First-principles data

- ordered GeCdSe0.5Te1.5 [P3m1]: HSE12s calculated band gap 0.0 eV
- ordered W0.75Mo0.25O3 [Pmmm]: r²SCAN calculated band gap 0.7 eV
- Ta5Pt [C2/m]: HSE calculated band gap 0.0 eV
- Pt7Cu [Fm-3m], at 5 GPa: rMS-RPBEl calculated band gap 0.0 eV
- ordered PtS0.2Se0.8Te [P3m1], +1% biaxial strain in the (0001) plane, other dimensions held: rSCAN calculated band gap 0.0 eV
- VAu [P21/m]: PBEsol+SOC calculated band gap 0.0 eV
- C6H6Cl6FeO9Ru2 [P-1], at 1 GPa: rVV10 calculated band gap 0.6 eV
- ScP (scandium phosphide) [P63/mmc], started as NiAs type: HSE12s calculated band gap 0.0 eV [observed: ScP (Fm-3m): band gap 1.1 eV]